First-principles data

PET-OMat-S (machine-learned potential) predicts that hcp lead(0001) surface (d_slab = 8.9 Å) has a surface energy σ of 0.27 J/m^2. In experiments on Pb (Fm-3m), the mean surface energy is 0.56 J/m² (generally measured just below melting point).
r2SCAN meta-GGA predicts that the (100) surface of Ni2CuSn (space group Ama2) (8.5 Å film) (remark: doubtful: it includes the strain energy of another functional's geometry) has a surface energy σ of 1.29 J/m^2.
MACE-MPA-0 (machine-learned potential) predicts that Cd3SSe2(10-10) surface (space group P-3m1, #164) (d_slab = 3.4 Å) has a surface energy σ of 0.24 J/m^2.
DFT (PBE) gives chalcopyrite copper gallium diselenide(110) surface (d_slab = 13.8 Å) (remark: doubtful: it includes the strain energy of another functional's geometry) a surface energy σ of 0.32 J/m^2.
r2SCAN meta-GGA predicts that 2H-silver cobalt oxide(11-20) surface (space group P63/mmc, #194) (d_slab = 7.2 Å) (remark: doubtful: it includes the strain energy of another functional's geometry) has a surface energy σ of 1.68 J/m^2.
r2SCAN+rVV10 predicts that KCNS(010) surface (space group Pbcm, #57) (d_slab = 6.6 Å) has a surface energy σ of 0.28 J/m^2.
DFT (PBE) gives cadmium tin phosphide(11-20) surface (space group R3m, #160) (d_slab = 4.2 Å) a surface energy σ of 0.36 J/m^2.
MEAM (force field) predicts that the (100) surface of PtNi5 (space group Cmmm) (5.4 Å film) has a surface energy σ of 1.94 J/m^2.
CHGNet 0.3.0 (machine-learned potential) gives TiSiGe(100) surface (space group C2/m, #12) (d_slab = 20.6 Å) a surface energy σ of 0.84 J/m^2.
AM05 gives Al4PAs2Sb(11-20) surface (space group R3m, #160) (d_slab = 8.2 Å) (remark: doubtful: it includes the strain energy of another functional's geometry) a surface energy σ of 0.68 J/m^2.
DFT (PBE) gives zinc-blende aluminum phosphide(110) surface (d_slab = 7.8 Å) a surface energy σ of 0.89 J/m^2.
DFT (PBEsol) gives Al2CdPt(10-10) surface (space group P-3m1, #164) (d_slab = 3.6 Å) a surface energy σ of 1.11 J/m^2.
PET-OMat-S (machine-learned potential) gives the (100) surface of RuNi3 (space group Pmmn) (6.2 Å film) a surface energy σ of 2.07 J/m^2.
non-SCC DFTB (tight binding) gives silica(10-10) surface (space group R32, #155) (d_slab = 9.3 Å) a surface energy σ of 1.01 J/m^2. Experimentally, SiO2 (quartz, P3121) has a surface energy of 1.03 J/m² (single crystal, (10-10) face, fracture surface energy).
DFT (PBEsol) predicts that Ta3B4(010) surface (space group Immm, #71) (d_slab = 4.9 Å) has a surface energy σ of 4.10 J/m^2.
vdW-DF2 predicts that Al4Ag(10-11) surface (space group R-3m, #166) (d_slab = 10.0 Å) (remark: doubtful: it includes the strain energy of another functional's geometry) has a surface energy σ of 0.60 J/m^2.
PET-OMat-S (machine-learned potential) predicts that the (001) surface of PdNiGeSi (space group P21) (5.6 Å film) has a surface energy σ of 0.79 J/m^2.
DFT (PBE) gives Pd2TeS3(001) surface (space group P21, #4) (d_slab = 18.6 Å) (remark: doubtful: the cells may differ in a second way, such as a distortion that only some of them made, so their differences needn't come from the stated change) a surface energy σ of -0.35 J/m^2.
DFT (PBE) gives the (100) surface of TaWN2 (space group Imm2) (8.8 Å film) a surface energy σ of 2.21 J/m^2.
DFT (PBEsol) predicts that β-TaNO(001) surface (space group P21/c, #14) (d_slab = 5.1 Å) has a surface energy σ of 1.72 J/m^2.
WC gives fcc gold(111) surface (d_slab = 4.7 Å) (remark: doubtful: it includes the strain energy of another functional's geometry) a surface energy σ of 0.96 J/m^2. Measurements on Au (Fm-3m) find a mean surface energy of 1.4 J/m² (solid-vapor).
r2SCAN+rVV10 predicts that Rh2YGe2(100) surface (space group I4/mmm, #139) (d_slab = 4.1 Å) has a surface energy σ of 1.89 J/m^2.
PET-OMat-S (machine-learned potential) gives Ni2CoSi6(001) surface (space group Immm, #71) (d_slab = 22.6 Å) a surface energy σ of 1.32 J/m^2.
DFT (PBE) predicts that ThCr2Si2-type Pd2BaAs2(100) surface (d_slab = 6.7 Å) (remark: doubtful: it includes the strain energy of another functional's geometry) has a surface energy σ of 0.74 J/m^2.